Computed values

Pd1 Ru1 Si4 (space group R-3m, #166), at the lattice parameters of RuCoSi4 by SCAN => average DOS within approximately ±0.2 eV of the Fermi level 0.314 states/eV per atom
C1 Hf4 N2 (space group I-4m2, #119) by DFT-r2SCAN => volume 13.6 Å^3/atom
zinc blende ZnSe (space group F-43m, #216), +1% biaxial strain parallel to (001) by DFT-PBE => total energy per atom referenced to zero strain 0.878 meV per atom
CsCl-type CsI (space group Pm-3m, #221), at p = 3 GPa by GW (G₀W₀@LDA) => theoretical band gap 5.76 eV; vs experimental value: CsI (CsCl type, Pm-3m) at ambient pressure: band gap 6.1 eV (mostly low-temperature values)